Calculated properties

When ZrTiSe4 (P2/m) (-0.75% biaxial strain in the (100) plane) is calculated with r²SCAN+D3(BJ) (remark: doubtful), the density of states within about 0.2 eV of the Fermi level is 0.084 states/eV per atom.
We ran GGA-PBE on LaScSi2O7 (#5) (at the lattice parameters of LuScSi2O7) and found that its mean distance to the nearest neighbour is 1.721 Å and its mean distance from the La site to its 6 nearest neighbours is 2.382 Å.
When ordered SbTe0.5Se0.5 (#156) is calculated with HSE06 hybrid DFT, the computed smallest direct gap is 0.231 eV.
We ran GGA-PBE on ordered SnHf0.5Ti0.5O3 (#225) and found that its mean electron mass is 0.25 m_e.
We ran SevenNet-0 (machine-learned potential) on TiWN (#156) and found that its shear modulus (Hill average) is 104.6 GPa, its Young's modulus (Hill average) is 279.4 GPa, its elastic constant C11 is 416.9 GPa, its elastic constant C12 is 172.8 GPa, its elastic constant C13 is 217.8 GPa and its elastic constant C33 is 535.7 GPa.
We ran HSE06 hybrid DFT on Pb2TiSnO6 (#225) and found that its computed smallest direct gap is 3.702 eV.
We ran LAK on W2In2BC (Amm2) and found that its density of states within about 0.2 eV of the Fermi level is 0.396 states/eV per atom.
When ordered CdS0.125Se0.125Te0.75 (#25) (biaxial ε_∥ = -0.5%, (100) plane) is calculated with GGA-PBE, the lattice constant a is 4.590 Å, the lattice constant b is 18.21 Å, the lattice constant c is 6.404 Å, the density is 5.508 g/cm³, the mean distance to the nearest neighbour is 2.737 Å and the shortest distance from Se to its first shell of neighbours is 2.690 Å.
We ran rev-vdW-DF2 on K2CdF2Cl2 (#123) and found that its computed band gap is 3.2 eV.
When Si3GeSn2 (#8) ([001] axis strained by -2.25%, remaining dimensions unchanged) is calculated with GGA-PBEsol, the energy relative to the unstrained cell is 5.287 meV/atom and the uniaxial stress, positive in tension is -2.994 GPa.
We ran SevenNet-l3i5+D3(BJ) (machine-learned potential) on ordered Na0.75Li0.25S (#164) and found that its energy of formation is -1.0 eV/atom.
We ran PET-OMAD-S (machine-learned potential) on CsRbSnBrI5 (Imm2) and found that its volume is 41 Å³/atom.